DFT results

When Y4CoRh (space group C2/c, no. 15) is calculated with r2SCAN, the elastic stiffness constant C46 is 1.6 GPa.
We ran HSE06 on ScCrF6 (space group Fm-3m, no. 225) and found that its computed minimum direct band gap is 5.60 eV.
When CuMn2GeS4 (space group I-42m, no. 121) is calculated with r2SCAN, the plasma frequency ω_p is 0.46 eV, the Fermi-surface rms average of v_F is 2.08 ×10⁵ m/s, the ρ·λ is 559 ×10⁻¹⁶ Ω m², the ħω_p,min is 0.43 eV, the largest principal plasma frequency is 0.47 eV and the resistivity–mean free path product along the best axis is 557 ×10⁻¹⁶ Ω m².
When SrPdAu4In (space group I-4m2, no. 119) is calculated with r2SCAN, the CIELAB lightness L* is 81, the CIELAB a* is 3, the CIELAB b* (+ yellow, − blue) is 2 and the CIELAB chroma is 4.
We ran r2SCAN+rVV10 on KGaSnTe3 (space group Cmcm, no. 63) and found that its plasma frequency ω_p is 1.23 eV, its Fermi-surface rms average of v_F is 5.94 ×10⁵ m/s, its ρ·λ is 206 ×10⁻¹⁶ Ω m², its ħω_p,min is 0.44 eV, its largest principal plasma frequency is 1.88 eV and its resistivity–mean free path product along the best axis is 95.0 ×10⁻¹⁶ Ω m².
When Ni2IrGa (space group P4/mmm, no. 123) is calculated with r2SCAN, the bandwidth of hyperbolic dispersion is 0.00 eV and the mean imaginary dielectric constant ε₂ due to interband transitions at wavelengths of 800 to 2500 nm is 46.
When Nb5Si2As (space group I4/mcm, no. 140) is calculated with r2SCAN, the electron occupation of the 4p subshell per arsenic atom is 3.5 and the band center ε_4p − E_F of occupied As states is -4.90 eV.
When K2SiS3 (potassium metathiosilicate) (space group C2/m, no. 12) is calculated with r2SCAN+SOC, the spin splitting ΔE_VB is 0.00 meV, the valence-band spin-splitting constant is 0.00 eV Å, the spin splitting of the conduction band is 0.00 meV and the conduction-band spin-splitting coefficient α is 0.00 eV Å.